Calculated properties

compound; symmetry; system; method; remark; result
Ga₂InP₃; #119; ε_biax = +3% in the (001) plane; GFN1-xTB (tight binding); -; "elastic strain energy 12.18 meV per atom; avg. in-plane stress (+ = tension) 2.689 GPa"
Y₂S₂Se; #71; [010], [100] shear strain component = +4.5%; r²SCAN; -; "elastic strain energy 5.043 meV per atom; shear stress τ 1.300 GPa"
Sb₂Se₂Te; #166; [11-20], [0001] shear strain component = +1.5%; r2SCAN+rVV10; -; "elastic strain energy 0.450 meV per atom; shear stress τ 0.332 GPa"
wurtzite-stannite CdCu₂SiS₄; -; +1.5% strain along the [010] axis, no transverse cell relaxation; r²SCAN; -; "elastic strain energy 1.517 meV per atom; applied uniaxial stress (σ > 0 for tension) 1.678 GPa"
AgAlS2; P3m1; -2.4% biaxial strain in the (11-20) plane; GGA-PBEsol; -; "elastic strain energy 11.66 meV per atom; avg. in-plane stress (+ = tension) -4.321 GPa"
hexagonal molybdenum phosphide; -; under uniaxial strain of +0.8% in the [1-100] direction; PET-MAD-S 1.6 (machine-learned potential); -; "elastic strain energy 0.918 meV per atom; applied uniaxial stress (σ > 0 for tension) 2.416 GPa"
wurtzite MgTe; P63mc; +1.5% biaxial strain in the (0001) plane; PET-OMAD-S+D3(BJ) (machine-learned potential); -; "elastic strain energy 2.665 meV per atom; avg. in-plane stress (+ = tension) 0.884 GPa"
K2Li4BiSb; Pmm2; -1.5% uniaxial strain along [001]; GGA-PBEsol; -; "elastic strain energy 0.224 meV per atom; applied uniaxial stress (σ > 0 for tension) -0.177 GPa"
TlHF₂; #166; +1% strain along the [0001] axis, no transverse cell relaxation; r²SCAN; -; "elastic strain energy 0.221 meV per atom; applied uniaxial stress (σ > 0 for tension) 0.352 GPa"
ZnBa₂F₆; #164; +1.5% strain along the [0001] axis, no transverse cell relaxation; GGA-PBEsol; -; "elastic strain energy 1.174 meV per atom; applied uniaxial stress (σ > 0 for tension) 1.720 GPa"
Sc2AlF9; P-3m1; -0.8% biaxial strain in the (0001) plane; GGA-PBEsol; -; "elastic strain energy 0.671 meV per atom; avg. in-plane stress (+ = tension) -0.920 GPa"
La2Zn2AsSbO2; P4mm; +2.4% biaxial strain in the (001) plane; MACE-MPA-0 (machine-learned potential); -; "elastic strain energy 7.963 meV per atom; avg. in-plane stress (+ = tension) 2.539 GPa"
lead(II) oxide; #44; ε_biax = -0.8% in the (001) plane; MACE-MPA-0 (machine-learned potential); -; "elastic strain energy 0.576 meV per atom; avg. in-plane stress (+ = tension) -0.518 GPa"
SiGe; R-3m; -1.5% biaxial strain in the (0001) plane; WC; -; "elastic strain energy 6.115 meV per atom; avg. in-plane stress (+ = tension) -3.080 GPa"
AuTiZr₂; #123; ε_biax = +0.8% in the (100) plane; PET-OMat-S (machine-learned potential); -; "elastic strain energy 1.466 meV per atom; avg. in-plane stress (+ = tension) 1.454 GPa"
SnCu₂Au₂Sb; #107; ε_biax = +2% in the (001) plane; r²SCAN; doubtful; elastic strain energy 3.683 meV per atom
AgIn3Sb2Te2; P-4m2; +3% biaxial strain in the (001) plane; BLYP; -; "elastic strain energy 8.273 meV per atom; avg. in-plane stress (+ = tension) 1.105 GPa"
Na₂KSb; #225; ε_biax = -0.8% in the (001) plane; PET-MAD-S 1.6 (machine-learned potential); -; "elastic strain energy 0.503 meV per atom; avg. in-plane stress (+ = tension) -0.339 GPa"
γ-indium monoselenide; -; ε_biax = -1% in the (0001) plane; BEEF-vdW; -; "elastic strain energy 1.412 meV per atom; avg. in-plane stress (+ = tension) -0.683 GPa"
Hf₂GeN₄; #122; under uniaxial strain of +1.2% in the [001] direction; PET-OMAD-S+D3(BJ) (machine-learned potential); -; "elastic strain energy 1.298 meV per atom; applied uniaxial stress (σ > 0 for tension) 2.838 GPa"
monoclinic arsenic telluride; -; under uniaxial strain of -1.5% in the [001] direction; DFT-LDA; -; "elastic strain energy 0.912 meV per atom; applied uniaxial stress (σ > 0 for tension) -0.652 GPa"
ZnK₂Cs₂P₂; #166; ε_biax = -0.75% in the (11-20) plane; r²SCAN; -; "elastic strain energy 0.440 meV per atom; avg. in-plane stress (+ = tension) -0.245 GPa"
ordered Ba₀.₅Sr₀.₂₅Ca₀.₂₅O; #10; [100], [010] shear strain component = +1.8%; r²SCAN; -; "elastic strain energy 0.810 meV per atom; shear stress τ 0.790 GPa"
SiGe7; P-4m2; -2% uniaxial strain along [110]; GGA-PBEsol; -; "elastic strain energy 2.706 meV per atom; applied uniaxial stress (σ > 0 for tension) -1.887 GPa"